Crystal & Case & Functional & Remark & Theoretical mean energy of the lowest impurity band in the gap (above the valence band edge) [eV] & Theoretical bottom of the lowest impurity band in the gap (above the valence band edge) [eV] & Theoretical top of the lowest impurity band in the gap (above the valence band edge) [eV] & Filling of the lowest impurity band in the gap [%] & Share on Ti of the lowest impurity band in the gap [%] & Share on Ti's neighbors of the lowest impurity band in the gap [%] \\
\hline
Ti-doped 4H-SiC (P6₃mc, 3.0×10²¹ cm⁻³, 6.25% of C sites substituted) & periodically repeated neutral dopants, k site coordinated by 4 Si, r2SCAN lattice constants of the pristine host, site symmetry m, no SOC & HSE06 on r2SCAN geometries & not checked against measurements; the structure may be peculiar to so small a cell & 0.91 & 0.69 & 1.20 & 100 & 37 & 32 \\